Simulation summary

Sb4SeS3I4 in Pm by PET-OMat-S+D3(BJ) (machine-learned potential) -> modulus of rigidity (Hill average) 13.11 GPa, Hill-averaged Young's modulus 32.65 GPa, ω_max(Γ) of the simulation cell 311.0 cm^-1, mixing enthalpy with respect to Pnma SbSeI and Pnma SbSI 1.997 meV per atom, Hill-averaged Poisson ratio 0.245
ordered ZnTe₀.₇₅Se₀.₂₅ in Amm2 by Stillinger-Weber (force field) -> modulus of rigidity (Hill average) 26.10 GPa, Hill-averaged Young's modulus 69.12 GPa, ω_max(Γ) of the simulation cell 303.9 cm^-1, Hill-averaged Poisson ratio 0.324, polycrystalline longitudinal elastic wave velocity vl 4.237 km s⁻¹, transverse acoustic velocity vT in polycrystalline form 2.162 km s⁻¹
SnSi₃CGe₃ in Cm by SevenNet-0 (machine-learned potential) -> modulus of rigidity (Hill average) 25.53 GPa, Hill-averaged Young's modulus 68.27 GPa, Hill-averaged Poisson ratio 0.337, Vickers hardness HV from an empirical formula 3.855 GPa, polycrystalline longitudinal elastic wave velocity vl 4.837 km s⁻¹, transverse acoustic velocity vT in polycrystalline form 2.398 km s⁻¹
L12 PdPt₃ by SevenNet-0 (machine-learned potential) -> modulus of rigidity (Hill average) 48.89 GPa, Hill-averaged Young's modulus 136.2 GPa, ω_max(Γ) of the simulation cell 131.8 cm^-1, ΔE_mix vs. Fm3̄m Pd and Fm3̄m Pt -29.87 meV per atom, Hill-averaged Poisson ratio 0.394, polycrystalline longitudinal elastic wave velocity vl 3.894 km s⁻¹
Cs₂Pt₃S₂Se₂ in Fmm2 by MACE-MPA-0+D3(BJ) (machine-learned potential) -> modulus of rigidity (Hill average) 6.63 GPa, Hill-averaged Young's modulus 18.20 GPa
HfTaTiVSi₈ in Cm by PET-MAD-S 1.6 (machine-learned potential) -> modulus of rigidity (Hill average) 92.77 GPa, Hill-averaged Young's modulus 227.8 GPa, ω_max(Γ) of the simulation cell 479.0 cm^-1, mixing enthalpy with respect to Cm Hf₂TiVSi₈ and Cm Ta₂TiVSi₈ 2.516 meV per atom
HfZr2CN2 in Immm by SevenNet-l3i5 (machine-learned potential) -> modulus of rigidity (Hill average) 129.9 GPa, Hill-averaged Young's modulus 328.3 GPa, Hill-averaged Poisson ratio 0.263, polycrystalline longitudinal elastic wave velocity vl 6.724 km s⁻¹, transverse acoustic velocity vT in polycrystalline form 3.811 km s⁻¹, Debye temperature from elastic constants 545.0 K
ordered Sc₀.₃₇₅Ga₀.₁₂₅Al₀.₅N in R3̄m by PET-OMat-S (machine-learned potential) -> modulus of rigidity (Hill average) 144.6 GPa, Hill-averaged Young's modulus 356.8 GPa, elastic stiffness coefficient c11 450.5 GPa, elastic stiffness coefficient c12 128.8 GPa, elastic stiffness coefficient c13 88.23 GPa, elastic stiffness coefficient c33 497.7 GPa
Ag₃In₂BiO₆ in C2/m by r2SCAN+rVV10 -> modulus of rigidity (Hill average) 25.66 GPa, Hill-averaged Young's modulus 71.87 GPa, Hill-averaged Poisson ratio 0.401, polycrystalline longitudinal elastic wave velocity vl 4.514 km s⁻¹, transverse acoustic velocity vT in polycrystalline form 1.838 km s⁻¹, Debye temperature from elastic constants 247.8 K
MnFe₂Ni₃ in Pmmm by MACE-MPA-0 (machine-learned potential) -> modulus of rigidity (Hill average) 86.96 GPa, Hill-averaged Young's modulus 220.7 GPa
CuNiZn₂S₈ in P1̄ by PET-OMat-S (machine-learned potential) -> modulus of rigidity (Hill average) 33.93 GPa, Hill-averaged Young's modulus 88.24 GPa, ω_max(Γ) of the simulation cell 484.1 cm^-1, mixing enthalpy with respect to P21/c NiZnS₄ and P21/c CuZnS₄ -5.922 meV per atom, Hill-averaged Poisson ratio 0.300, polycrystalline longitudinal elastic wave velocity vl 5.326 km s⁻¹
ordered Hg₀.₅Zn₀.₅Se₀.₅S₀.₅ in R3m by r2SCAN+D3(BJ) -> modulus of rigidity (Hill average) 20.04 GPa, Hill-averaged Young's modulus 54.25 GPa, elastic stiffness coefficient c11 86.81 GPa, elastic stiffness coefficient c12 43.91 GPa, elastic stiffness coefficient c13 45.22 GPa, elastic stiffness coefficient c33 119.5 GPa
Sc2TaNbO8 in P1 by SevenNet-l3i5 (machine-learned potential) -> modulus of rigidity (Hill average) 57.96 GPa, Hill-averaged Young's modulus 147.3 GPa, ω_max(Γ) of the simulation cell 766.9 cm^-1, mixing enthalpy with respect to Pc ScTaO₄ and Pc ScNbO₄ 0.402 meV per atom
PtPdTe₄ in P2₁/c by PET-OMAD-S (machine-learned potential) -> modulus of rigidity (Hill average) 19.95 GPa, Hill-averaged Young's modulus 55.68 GPa, Hill-averaged Poisson ratio 0.396, polycrystalline longitudinal elastic wave velocity vl 3.503 km s⁻¹, transverse acoustic velocity vT in polycrystalline form 1.455 km s⁻¹, Debye temperature from elastic constants 170.2 K
Cd3ZnTe2Se2 in Cmm2 by Stillinger-Weber (force field) -> modulus of rigidity (Hill average) 25.10 GPa, Hill-averaged Young's modulus 64.79 GPa, ω_max(Γ) of the simulation cell 286.2 cm^-1
Ni₂Cu₃ in C2/m by PBE -> modulus of rigidity (Hill average) 61.29 GPa, Hill-averaged Young's modulus 163.9 GPa, Hill-averaged Poisson ratio 0.337, polycrystalline longitudinal elastic wave velocity vl 5.275 km s⁻¹, transverse acoustic velocity vT in polycrystalline form 2.617 km s⁻¹, Debye temperature from elastic constants 388.2 K